compound & symmetry & method & lowest optical phonon at the zone centre (negative if imaginary) [cm⁻¹] \\
\hline
Ti3TaNi2 & Fmm2 & EAM (force field) & 97.72 \\
monoclinic ordered Ga0.5Al0.5BP2 & Cm, monoclinic & PET-MAD-S 1.6 (machine-learned potential) & 115.2 \\
NiCrF6 & R-3 & r2SCAN & 145.3 \\
monoclinic GeSi4C & Cm, monoclinic & PET-OMAD-S (machine-learned potential) & 119.8 \\